According to G0W0 with the Bethe-Salpeter equation (from r2SCAN), Ag$_3$VS$_4$ in P-43m, no. 215 (remark: estimated for the indirect exciton, with the direct one at 1.49 eV) has a calculated optical bandgap at the G0W0/BSE level of 1.30 eV.
According to G0W0 with the Bethe-Salpeter equation (from r2SCAN), tetragonal KN$_3$ in I4/mcm, no. 140 has a calculated optical bandgap at the G0W0/BSE level of 4.81 eV, a G0W0-BSE energy of the first direct exciton of 4.81 eV and a calculated exciton binding energy E$_b$ accounted for in the optical band gap of 3.02 eV.